Relaxed structures from a DFT study of these cases:
- a Ga vacancy with added 3 H near the interface of amorphous Al2O3 on β-Ga2O3(-201)
- a Ga vacancy near the interface of amorphous Al2O3 on β-Ga2O3(-201)

They can include metastable forms and reference structures, such as a clean host or a free molecule. Learned potentials proposed many of the starting structures, and made any amorphous part.

A periodic cell (Al48Ga59O162, charge +2, net moment 3 μB), relaxed in r2SCAN:
269
Lattice="10.5862 0 0 0.3246 10.5813 0 0 0 25.3893" pbc="T T T"
Al 0.468 9.926 0.009
Ga 5.978 8.676 0.113
Ga 3.681 6.654 0.183
Ga 9.888 2.24 0.34
Ga 7.831 0.135 0.401
Ga 1.694 4.226 0.439
O 3.382 4.855 0.803
O 5.451 6.935 0.761
O 7.609 9.069 1.029
O 0.989 2.663 1.081
O 0.406 5.512 1.056
O 8.4 6.13 1.133
O 4.771 9.941 1.084
O 9.596 0.457 1.167
O 3.887 1.901 1.222
O 6.212 4.014 1.151
O 6.664 1.422 1.251
O 2.617 7.683 1.258
O 10.497 8.478 1.281
O 1.857 10.418 1.292
O 8.814 3.372 1.385
Ga 6.456 5.872 1.989
Ga 4.347 3.752 2.059
Ga 3.222 9.262 2.132
Ga 2.091 1.587 2.211
Ga 1.046 7.172 2.205
Ga 8.7 8.001 2.156
Ga 5.085 0.768 2.384
Ga 9.388 4.932 2.44
Ga 7.282 2.879 2.46
Ga 10.858 10.092 2.607
O 2.774 3.197 3.144
O 4.948 5.294 3.111
O 7.13 7.333 3.136
O 9.9 6.694 3.235
O 3.334 0.364 3.275
O 5.522 2.493 3.305
O 7.684 4.611 3.344
O 2.07 6.024 3.4
O 4.292 8.18 3.394
O 1.502 8.811 3.385
O 9.28 9.412 3.436
O 0.647 1.054 3.473
O 10.522 3.919 3.549
O 6.457 10.24 3.507
O 8.333 1.752 3.595
Ga 3.781 6.487 3.903
Ga 1.661 4.35 4.027
Ga 5.995 8.51 3.979
Ga 7.816 0.07 4.107
Ga 10.027 2.246 4.112
Ga 3.215 0.464 5.119
Ga 5.414 2.584 5.143
Ga 9.768 6.853 5.096
Ga 7.602 4.719 5.182
Ga 1.395 8.916 5.221
O 4.898 0.924 5.736
O 9.287 5.185 5.735
O 0.855 7.247 5.735
O 3.078 9.392 5.747
O 7.079 3.051 5.765
O 3.671 6.579 5.828
O 2.093 1.665 5.939
O 4.258 3.788 5.856
O 1.509 4.466 5.902
O 8.621 8.008 5.942
O 5.86 8.663 5.877
O 7.714 0.208 5.955
O 9.899 2.372 5.969
O 6.456 5.904 5.951
O 10.815 10.134 5.955
Ga 4.866 5.343 6.812
Ga 8.16 1.976 6.94
Ga 2.705 3.209 6.853
Ga 1.906 6.208 6.944
Ga 7.069 7.448 6.947
Ga 4.09 8.308 6.934
Ga 9.259 9.547 6.949
Ga 6.281 10.393 6.895
Ga 0.533 1.091 6.957
Ga 10.307 4.108 6.969
O 3.18 4.939 7.871
O 5.275 7.063 7.944
O 9.354 0.758 7.951
O 6.636 1.317 7.976
O 0.954 2.872 7.958
O 8.712 3.539 7.998
O 0.392 5.608 8.021
O 2.523 7.732 7.967
O 7.436 9.169 7.952
O 4.725 9.868 7.99
O 1.58 0.047 8.196
O 8.094 6.39 8.241
O 10.282 8.504 8.2
O 3.758 2.244 8.26
O 5.81 4.27 8.291
Ga 9.806 6.824 8.73
Ga 3.255 0.509 8.779
Ga 5.543 2.475 8.767
Ga 7.559 4.728 8.803
Ga 1.404 8.953 8.797
Ga 3.711 4.413 9.517
Ga 9.168 0.954 9.785
Ga 0.811 3.006 9.803
Ga 5.136 7.217 9.797
Ga 7.199 9.39 9.79
O 8.891 9.878 10.289
O 0.253 1.374 10.417
O 2.459 3.514 10.45
O 6.833 7.672 10.393
O 4.069 8.617 10.356
O 4.652 5.598 10.498
O 5.756 0.021 10.59
O 3.08 0.675 10.627
O 7.928 2.097 10.565
O 5.21 2.83 10.59
O 10.124 4.145 10.551
O 9.903 6.978 10.638
O 1.104 9.18 10.591
O 7.468 4.914 10.689
Ga 9.983 8.897 11.414
Ga 1.344 0.183 11.636
Ga 8.56 3.558 11.605
Ga 6.413 1.487 11.658
Ga 3.476 2.363 11.709
Ga 10.587 5.556 11.651
Ga 7.786 6.664 11.735
Ga 4.534 9.971 11.711
Ga 5.682 4.556 11.802
O 1.333 7.343 12.484
O 8.559 8.208 12.542
O 1.907 1.838 12.621
O 10.626 10.276 12.593
O 4.731 1.186 12.714
O 6.899 3.287 12.717
O 4.111 3.914 12.667
O 1.266 4.75 12.724
O 2.919 9.775 12.747
O 7.514 0.447 12.815
O 9.666 2.621 12.846
O 9.076 5.48 12.783
O 6.315 6.083 12.774
O 5.705 8.902 12.805
O 3.524 6.829 12.872
Ga 0.797 3.052 13.347
O 0.628 7.869 13.344
Ga 9.206 0.912 13.363
Ga 2.984 5.199 13.367
Ga 7.385 9.345 13.41
Ga 5.106 7.317 13.521
Al 4.666 1.18 14.522
Al 6.874 3.382 14.53
Al 2.761 9.701 14.507
Al 9.102 5.549 14.609
O 6.293 1.761 14.956
O 8.525 3.908 15.046
O 4.452 10.136 14.979
O 1.252 0.296 15.126
O 9.083 1.025 15.198
O 0.826 3.078 15.216
O 5.649 4.534 15.177
O 2.835 4.967 15.166
O 0.18 5.882 15.158
O 3.529 2.293 15.325
O 7.977 6.713 15.317
O 7.281 9.511 15.255
O 5.316 7.407 15.363
O 2.263 8.297 15.456
Al 0.679 7.521 15.645
O 9.985 8.749 15.631
Al 6.397 6.076 15.895
Al 1.873 1.726 15.978
Al 4.063 3.889 16.038
Al 7.261 0.716 16.135
Al 9.528 2.745 16.236
Al 1.265 4.709 16.194
Al 5.514 9.101 16.216
Al 10.511 10.421 16.229
Al 8.371 8.376 16.474
O 5.647 0.227 17.042
O 7.892 2.325 17.023
O 0.088 1.494 17.094
O 10.38 4.137 17.183
O 1.234 7.023 17.298
O 8.674 10.289 17.277
O 2.589 4.161 17.366
O 6.833 5.268 17.392
O 6.718 8.169 17.374
Al 2.385 8.467 17.425
O 4.015 9.178 17.396
O 1.054 9.67 17.518
O 2.606 1.16 17.559
O 5.035 3.506 17.632
O 9.171 7.186 17.728
Al 4.116 0.28 17.933
Al 6.903 3.418 18.085
Al 1.061 0.635 18.324
Al 8.088 5.933 18.383
Al 3.749 4.126 18.681
Al 10.703 7.386 18.69
Al 7.763 0.552 18.853
Al 10.158 4.111 18.92
O 8.401 4.265 18.983
Al 6.625 8.304 19.146
O 6.604 1.933 19.17
O 2.251 8.045 19.402
O 4.135 5.576 19.619
O 10.675 5.753 19.551
O 4.37 0.494 19.687
O 7.437 6.816 19.749
O 7.555 9.65 19.744
O 0.454 2.885 19.832
O 4.959 8.36 19.756
O 9.146 0.724 19.89
O 10.322 8.61 19.906
O 1.163 0.247 19.971
O 3.461 2.967 19.983
Al 3.642 7.206 20.095
Al 5.201 2.101 20.297
Al 1.924 3.085 20.818
Al 1.246 9.171 20.813
Al 4.419 9.743 20.793
Al 10.518 1.306 20.936
Al 9.053 9.614 20.898
O 5.803 3.742 20.956
Al 5.003 5.306 21.328
Al 0.311 5.821 21.306
Al 7.962 6.494 21.416
O 1.642 4.664 21.667
O 2.904 9.431 21.733
O 9.228 5.242 21.829
O 4.068 6.867 21.779
O 0.947 7.34 21.924
O 8.655 8.03 21.914
O 10.596 10.246 21.91
O 5.405 1.498 21.982
O 1.553 1.848 21.959
O 6.382 6.238 22.088
O 5.52 9.343 22.106
O 9.485 2.217 22.232
O 8.145 10.558 22.314
Al 6.161 0.086 22.751
Al 5.606 3.156 22.77
O 4.274 4.409 22.752
Al 5.473 7.651 22.822
Al 8.888 3.744 22.899
Al 9.253 0.656 23.227
Al 2.636 4.755 23.167
O 7.195 3.715 23.489
Al 3.112 9.414 23.535
Al 1.741 1.72 23.68
Al 0.998 7.383 23.675
Al 8.631 8.287 23.669
O 6.921 7.968 23.977
O 3.065 0.533 24.078
O 2.061 3.404 24.151
O 2.192 6.142 24.186
O 9.889 7.039 24.194
O 4.262 8.153 24.173
O 1.53 8.959 24.225
O 0.238 1.024 24.349
O 5.278 2.429 24.409
O 9.767 4.149 24.394
O 9.414 9.723 24.393
O 6.217 10.505 24.505
O 8.267 1.667 24.662
Al 4.496 0.976 25.126
Al 6.834 2.882 25.139
Al 9.605 5.665 25.268

A periodic cell (Al48Ga59O162, net moment 1 μB), relaxed in r2SCAN:
269
Lattice="10.5862 0 0 0.3246 10.5813 0 0 0 25.3893" pbc="T T T"
Al 0.469 9.931 0.011
Ga 5.989 8.69 0.114
Ga 3.69 6.673 0.187
Ga 9.897 2.251 0.334
Ga 7.843 0.148 0.406
Ga 1.706 4.241 0.435
O 3.398 4.869 0.789
O 5.464 6.952 0.758
O 7.624 9.079 1.02
O 1.004 2.673 1.072
O 6.236 4.031 1.137
O 0.41 5.52 1.051
O 8.411 6.144 1.137
O 4.78 9.962 1.081
O 9.606 0.47 1.165
O 6.678 1.443 1.246
O 3.899 1.918 1.222
O 2.628 7.708 1.257
O 10.509 8.495 1.282
O 1.867 10.437 1.292
O 8.845 3.392 1.39
Ga 6.486 5.896 1.988
Ga 4.371 3.776 2.056
Ga 3.236 9.287 2.148
Ga 2.109 1.612 2.218
Ga 1.064 7.203 2.223
Ga 8.72 8.028 2.163
Ga 5.101 0.8 2.399
Ga 9.421 4.955 2.449
Ga 7.312 2.906 2.46
Ga 10.876 10.124 2.613
O 2.795 3.23 3.132
O 4.973 5.322 3.096
O 7.154 7.361 3.129
O 9.926 6.725 3.238
O 3.352 0.397 3.279
O 5.549 2.539 3.295
O 7.713 4.641 3.343
O 2.106 6.044 3.385
O 4.33 8.2 3.371
O 1.52 8.844 3.387
O 9.297 9.445 3.433
O 0.662 1.088 3.469
O 6.5 10.263 3.479
O 8.366 1.774 3.586
O 10.557 3.939 3.55
Ga 3.815 6.515 3.912
Ga 1.694 4.379 4.041
Ga 6.026 8.541 3.987
Ga 7.84 0.102 4.135
Ga 10.05 2.275 4.141
Ga 3.259 0.525 5.143
Ga 5.46 2.661 5.145
Ga 9.803 6.912 5.112
Ga 7.65 4.774 5.19
Ga 1.428 8.98 5.237
O 4.966 0.985 5.667
O 7.14 3.1 5.746
O 9.344 5.231 5.723
O 0.906 7.292 5.703
O 3.131 9.428 5.699
O 3.725 6.62 5.814
O 2.121 1.735 5.922
O 4.305 3.86 5.862
O 1.558 4.517 5.904
O 6.52 5.973 5.946
O 5.927 8.712 5.859
O 7.758 0.267 5.971
O 9.932 2.421 5.989
O 8.67 8.074 5.95
O 10.848 10.198 5.963
Ga 4.935 5.415 6.839
Ga 2.756 3.256 6.88
Ga 1.955 6.269 6.927
Ga 4.158 8.386 6.929
Ga 6.334 10.484 6.897
Ga 0.575 1.151 6.995
Ga 8.197 2.046 6.989
Ga 10.353 4.172 6.985
Ga 7.123 7.515 6.978
Ga 9.31 9.601 7.003
O 3.221 5.009 7.868
O 5.332 7.131 7.933
O 2.579 7.789 7.921
O 4.776 9.982 7.859
O 9.387 0.807 7.988
O 6.65 1.429 7.97
O 0.987 2.95 7.969
O 8.765 3.617 8.013
O 0.453 5.67 8.024
O 7.491 9.239 7.967
O 1.659 0.094 8.155
O 3.794 2.277 8.224
O 10.374 8.536 8.194
O 5.895 4.353 8.252
O 8.187 6.461 8.261
Ga 3.333 0.529 8.787
Ga 5.54 2.594 8.768
Ga 7.61 4.814 8.828
Ga 9.897 6.88 8.812
Ga 1.504 9.01 8.811
Ga 3.606 4.63 9.581
Ga 0.785 3.158 9.824
Ga 5.105 7.38 9.807
Ga 7.265 9.425 9.828
Ga 9.224 0.966 9.856
O 4.055 8.737 10.244
O 8.967 9.873 10.321
O 0.302 1.497 10.386
O 6.86 7.707 10.39
O 2.462 3.597 10.452
O 4.696 5.699 10.485
O 1.154 9.338 10.547
O 5.809 0.077 10.575
O 3.128 0.796 10.605
O 7.994 2.139 10.619
O 5.258 2.898 10.6
O 10.153 4.298 10.637
O 7.47 4.968 10.704
O 10.049 7.053 10.7
Ga 10.12 8.91 11.489
Ga 1.38 0.298 11.599
Ga 8.593 3.646 11.642
Ga 4.516 9.93 11.584
Ga 6.42 1.534 11.656
Ga 3.509 2.42 11.716
Ga 5.683 4.588 11.786
Ga 7.739 6.712 11.78
Ga 10.599 5.707 11.874
O 10.608 10.492 12.497
O 1.938 1.903 12.627
O 8.565 8.228 12.556
O 4.753 1.256 12.715
O 6.89 3.315 12.737
O 4.103 3.995 12.657
O 2.955 9.889 12.691
O 7.482 0.48 12.845
O 1.291 4.743 12.773
O 8.985 5.438 12.835
O 6.27 6.113 12.787
O 5.685 8.918 12.777
O 9.66 2.704 12.913
O 3.399 6.915 12.947
O 0.84 8.345 12.972
Ga 9.163 0.992 13.364
Ga 0.811 3.069 13.385
Ga 2.97 5.261 13.42
O 0.592 7.14 13.44
Ga 7.365 9.356 13.379
Ga 5.029 7.344 13.482
Al 2.712 9.628 14.401
Al 4.63 1.131 14.495
Al 6.801 3.336 14.534
Al 9.018 5.436 14.666
O 6.251 1.718 15.005
O 4.407 10.088 14.968
O 1.218 0.206 15.111
O 8.433 3.808 15.135
O 9.045 0.975 15.209
O 5.59 4.493 15.197
O 2.787 4.917 15.21
O 7.247 9.465 15.236
O 3.5 2.234 15.337
O 0.806 2.99 15.259
O 10.647 5.681 15.277
O 7.931 6.648 15.342
O 5.277 7.375 15.342
Al 0.668 7.367 15.439
O 2.244 8.234 15.385
O 9.982 8.641 15.582
Al 6.338 6.044 15.901
Al 1.85 1.63 15.963
Al 7.24 0.621 16.118
Al 4.014 3.834 16.05
Al 5.488 9.044 16.183
Al 10.494 10.31 16.187
Al 9.501 2.632 16.283
Al 1.215 4.625 16.259
Al 8.372 8.301 16.456
O 5.629 0.142 17.063
O 0.062 1.366 17.096
O 7.891 2.178 17.143
O 10.348 3.993 17.247
O 1.238 6.93 17.206
Al 2.361 8.379 17.232
O 8.666 10.179 17.245
O 2.555 4.093 17.41
O 6.802 5.219 17.398
O 6.694 8.098 17.356
O 3.982 9.091 17.378
O 2.576 1.06 17.546
O 1.023 9.54 17.503
O 5.008 3.46 17.646
O 9.169 7.142 17.734
Al 4.086 0.194 17.927
Al 6.874 3.375 18.107
Al 1.038 0.501 18.301
Al 8.059 5.915 18.375
Al 10.754 7.376 18.644
Al 3.731 4.088 18.696
Al 7.756 0.566 18.793
Al 10.112 4.077 18.961
O 8.357 4.25 19.013
Al 6.598 8.293 19.12
O 6.558 1.91 19.202
O 2.158 7.936 19.44
O 10.672 5.723 19.537
O 4.123 5.542 19.625
O 4.33 0.457 19.684
O 7.399 6.802 19.742
O 4.922 8.334 19.745
O 7.521 9.648 19.71
O 9.118 0.694 19.868
O 0.41 2.865 19.883
O 10.288 8.571 19.894
O 1.148 0.195 19.962
O 3.437 2.939 20.006
Al 3.604 7.171 20.083
Al 5.159 2.068 20.302
Al 1.895 3.064 20.83
Al 1.214 9.114 20.799
Al 9.029 9.612 20.846
Al 4.389 9.71 20.789
Al 10.493 1.272 20.904
O 5.776 3.72 20.969
Al 4.993 5.292 21.328
Al 0.3 5.817 21.286
Al 7.947 6.488 21.399
O 1.629 4.656 21.669
O 2.882 9.401 21.734
O 9.216 5.235 21.819
O 4.055 6.849 21.774
O 0.92 7.33 21.936
O 8.63 8.025 21.9
O 10.57 10.228 21.898
O 5.369 1.479 21.992
O 1.552 1.816 21.963
O 6.373 6.224 22.092
O 5.499 9.326 22.101
O 9.473 2.203 22.229
O 8.125 10.541 22.314
Al 6.142 0.07 22.742
Al 5.591 3.143 22.767
O 4.267 4.41 22.767
Al 5.461 7.637 22.818
Al 8.88 3.733 22.889
Al 9.245 0.642 23.209
Al 2.626 4.757 23.163
O 7.185 3.701 23.481
Al 3.099 9.404 23.529
Al 8.619 8.299 23.649
Al 1.739 1.714 23.679
Al 0.978 7.378 23.681
O 6.911 7.972 23.971
O 3.059 0.521 24.084
O 2.059 3.401 24.147
O 2.171 6.136 24.19
O 9.869 7.044 24.196
O 4.248 8.14 24.169
O 1.52 8.954 24.228
O 0.237 1.021 24.348
O 5.27 2.421 24.411
O 9.758 4.153 24.383
O 9.412 9.726 24.391
O 6.208 10.501 24.498
O 8.27 1.672 24.663
Al 4.491 0.965 25.135
Al 6.827 2.876 25.135
Al 9.601 5.665 25.268

A periodic cell (Al48Ga59O162, net moment 1 μB), relaxed in r2SCAN:
269
Lattice="10.5862 0 0 0.3246 10.5813 0 0 0 25.3893" pbc="T T T"
Al 0.468 9.924 0.013
Ga 5.978 8.68 0.112
Ga 3.681 6.658 0.193
Ga 9.888 2.239 0.343
Ga 7.83 0.14 0.403
Ga 1.697 4.226 0.448
O 3.388 4.855 0.796
O 5.455 6.936 0.752
O 7.616 9.068 1.013
O 0.992 2.659 1.075
O 6.217 4.021 1.144
O 0.409 5.511 1.053
O 8.404 6.131 1.129
O 4.771 9.95 1.08
O 9.596 0.458 1.163
O 6.665 1.433 1.245
O 3.888 1.906 1.225
O 2.614 7.693 1.255
O 10.498 8.481 1.278
O 1.856 10.422 1.293
O 8.816 3.379 1.378
Ga 6.463 5.876 1.991
Ga 4.352 3.758 2.066
Ga 3.221 9.269 2.147
Ga 2.09 1.593 2.225
Ga 1.049 7.183 2.224
Ga 8.704 8.009 2.157
Ga 5.08 0.782 2.403
Ga 9.395 4.937 2.449
Ga 7.289 2.888 2.467
Ga 10.857 10.102 2.613
O 2.772 3.211 3.137
O 4.949 5.305 3.1
O 7.134 7.343 3.118
O 9.902 6.703 3.232
O 3.33 0.373 3.279
O 5.524 2.518 3.3
O 7.688 4.623 3.338
O 2.082 6.018 3.387
O 4.306 8.175 3.37
O 1.498 8.82 3.385
O 9.275 9.426 3.426
O 0.64 1.067 3.468
O 10.534 3.914 3.542
O 6.479 10.239 3.473
O 8.347 1.752 3.581
Ga 3.789 6.492 3.922
Ga 6.004 8.517 3.98
Ga 7.817 0.082 4.13
Ga 10.029 2.253 4.145
Ga 1.667 4.355 4.051
Ga 3.223 0.484 5.146
Ga 9.759 6.873 5.107
Ga 5.416 2.629 5.154
Ga 7.602 4.745 5.19
Ga 1.387 8.939 5.234
O 4.93 0.946 5.662
O 7.101 3.066 5.739
O 9.3 5.19 5.71
O 0.862 7.253 5.697
O 3.088 9.388 5.699
O 3.669 6.583 5.82
O 5.884 8.683 5.85
O 2.08 1.689 5.924
O 4.248 3.815 5.87
O 1.511 4.473 5.914
O 6.439 5.939 5.902
O 8.617 8.04 5.926
O 7.722 0.239 5.965
O 9.899 2.381 5.99
O 10.807 10.16 5.954
Ga 4.878 5.373 6.841
Ga 2.711 3.203 6.898
Ga 1.893 6.228 6.937
Ga 7.053 7.479 6.941
Ga 4.1 8.343 6.937
Ga 6.291 10.449 6.901
Ga 0.539 1.101 6.994
Ga 8.155 2.006 6.989
Ga 10.306 4.129 6.99
Ga 9.259 9.565 6.985
O 3.158 4.965 7.885
O 5.272 7.091 7.925
O 2.52 7.748 7.929
O 4.734 9.931 7.855
O 9.352 0.764 7.99
O 6.602 1.395 7.962
O 0.948 2.89 7.977
O 8.719 3.572 7.997
O 0.375 5.644 8.012
O 7.457 9.207 7.958
O 1.612 0.041 8.17
O 3.741 2.203 8.229
O 5.827 4.302 8.239
O 8.077 6.391 8.171
O 10.31 8.494 8.172
Ga 9.762 6.846 8.745
Ga 3.293 0.454 8.812
Ga 5.479 2.544 8.773
Ga 7.545 4.752 8.801
Ga 1.431 8.958 8.816
Ga 3.543 4.635 9.608
Ga 0.789 3.035 9.834
Ga 5.079 7.354 9.805
Ga 7.245 9.392 9.824
Ga 9.204 0.898 9.857
O 4.029 8.71 10.249
O 0.275 1.401 10.448
O 6.826 7.682 10.374
O 8.936 9.828 10.375
O 2.451 3.53 10.463
O 4.667 5.675 10.494
O 1.05 9.3 10.543
O 5.79 0.041 10.575
O 3.099 0.728 10.631
O 7.991 2.091 10.607
O 5.249 2.842 10.607
O 10.169 4.203 10.602
O 9.652 6.938 10.608
O 7.452 4.888 10.667
O 1.611 6.981 11.484
Ga 10.076 8.808 11.54
Ga 6.43 1.493 11.647
Ga 8.609 3.597 11.633
Ga 4.506 9.882 11.604
Ga 1.36 0.188 11.652
Ga 3.51 2.365 11.721
Ga 10.668 5.649 11.725
Ga 7.845 6.665 11.662
Ga 5.704 4.557 11.771
O 0.768 7.409 12.488
O 1.943 1.825 12.648
O 4.112 3.959 12.644
O 8.576 8.167 12.619
O 4.76 1.215 12.72
O 6.915 3.286 12.722
O 6.345 6.085 12.735
O 2.935 9.784 12.725
O 10.67 10.252 12.67
O 7.505 0.437 12.839
O 1.26 4.687 12.827
O 9.063 5.396 12.778
O 5.692 8.896 12.791
O 9.672 2.593 12.878
O 3.446 6.876 13.057
Ga 9.205 0.883 13.354
Ga 0.804 3.009 13.364
Ga 2.954 5.206 13.397
Ga 7.375 9.321 13.384
Ga 5.114 7.285 13.473
Al 4.673 1.145 14.499
Al 6.875 3.348 14.513
Al 2.76 9.649 14.456
Al 9.102 5.501 14.586
O 6.295 1.737 14.986
O 4.447 10.106 14.985
O 1.266 0.246 15.143
O 8.516 3.866 15.08
O 9.083 0.993 15.206
O 0.826 3.019 15.25
O 5.655 4.497 15.181
O 2.841 4.918 15.209
O 10.762 5.841 15.159
O 7.279 9.481 15.248
O 3.545 2.252 15.34
O 7.997 6.667 15.335
O 5.344 7.381 15.342
O 2.236 8.267 15.432
Al 0.676 7.465 15.633
O 9.998 8.705 15.599
Al 6.403 6.042 15.874
Al 1.894 1.679 15.974
Al 4.073 3.851 16.037
Al 7.277 0.664 16.118
Al 9.538 2.696 16.242
Al 1.267 4.653 16.194
Al 5.527 9.062 16.186
Al 10.527 10.38 16.202
Al 8.379 8.342 16.451
O 5.665 0.18 17.06
O 0.085 1.442 17.109
O 7.916 2.256 17.082
O 10.373 4.102 17.191
O 1.25 6.991 17.294
O 8.687 10.233 17.264
O 2.562 4.114 17.405
O 6.83 5.242 17.39
O 6.728 8.134 17.369
Al 2.389 8.437 17.357
O 4.021 9.128 17.389
O 1.047 9.614 17.521
O 2.611 1.107 17.562
O 5.032 3.49 17.641
O 9.189 7.172 17.73
Al 4.124 0.233 17.924
Al 6.907 3.4 18.085
Al 1.062 0.579 18.315
Al 8.086 5.93 18.367
Al 3.742 4.106 18.685
Al 10.727 7.387 18.686
Al 7.773 0.565 18.815
Al 10.156 4.106 18.921
O 8.4 4.267 18.992
Al 6.63 8.304 19.129
O 6.594 1.931 19.183
O 2.236 8.021 19.423
O 4.134 5.559 19.626
O 10.686 5.745 19.552
O 4.367 0.476 19.684
O 7.436 6.812 19.74
O 7.549 9.656 19.729
O 4.961 8.346 19.756
O 9.136 0.712 19.882
O 0.44 2.888 19.855
O 10.322 8.599 19.911
O 1.169 0.238 19.971
O 3.462 2.956 20
Al 3.64 7.192 20.089
Al 5.194 2.088 20.297
Al 1.919 3.075 20.822
Al 1.246 9.165 20.805
Al 4.417 9.729 20.789
Al 10.504 1.3 20.915
Al 9.051 9.628 20.869
O 5.8 3.733 20.971
Al 5.004 5.299 21.33
Al 0.312 5.815 21.303
Al 7.964 6.496 21.403
O 1.644 4.658 21.674
O 2.904 9.425 21.737
O 9.227 5.241 21.828
O 4.07 6.861 21.778
O 0.944 7.33 21.934
O 8.649 8.032 21.907
O 10.593 10.246 21.906
O 5.395 1.491 21.987
O 1.556 1.841 21.965
O 6.385 6.235 22.084
O 5.52 9.338 22.103
O 9.482 2.215 22.233
O 8.142 10.554 22.317
Al 6.158 0.081 22.748
Al 5.604 3.15 22.773
O 4.277 4.413 22.764
Al 5.474 7.648 22.819
Al 8.886 3.741 22.897
Al 9.256 0.652 23.22
Al 2.636 4.754 23.172
O 7.193 3.71 23.492
Al 3.11 9.414 23.535
Al 1.741 1.719 23.683
Al 0.994 7.38 23.68
Al 8.63 8.292 23.659
O 6.92 7.969 23.972
O 3.065 0.531 24.084
O 2.062 3.404 24.155
O 2.191 6.142 24.189
O 9.885 7.04 24.195
O 4.262 8.154 24.169
O 1.529 8.958 24.226
O 0.239 1.022 24.35
O 5.277 2.423 24.411
O 9.768 4.153 24.387
O 9.419 9.723 24.388
O 6.215 10.503 24.501
O 8.268 1.665 24.66
Al 4.497 0.969 25.138
Al 6.832 2.879 25.146
Al 9.606 5.664 25.269
